Q: What does RPBE ΔSCF on r²SCAN+rVV10 geometries give for a surface W atom (bonded to H and 10 W; level with the adsorbate-free surface's top heavy atom) beside reacted SiH3(NiPr2) (split into C6H16NSi (on W) and H (on W)) on pristine W(110) (adsorption density 0.88 nm⁻²) (remark: its lab check passed, but had no case like this; other products may be lower)?
A: The W 4f7/2 core-level binding energy (CLBE, Fermi-level reference, aligned to one measured peak) is 31.18 eV and the W 4f7/2 relative binding energy (substrate line set to zero) is -0.21 eV.

Task: estimate the LAK ΔSCF on r²SCAN geometries result for a W atom (bonded to 10 W at 2.58 to 3.17 Å and 1 Hf at 2.92 Å; in the electrode's outer plane) in a stack of monoclinic HfO2(010) between W(110) electrodes (remark: atoms' shifts narrowly missed their lab check; one small model of the interface).
Answer: W 4f7/2 core-electron binding energy (CEBE) from the Fermi level, with one-line calibration to experiment 30.40 eV and W 4f binding energy shift relative to the average peak position in the electrode interior -0.68 eV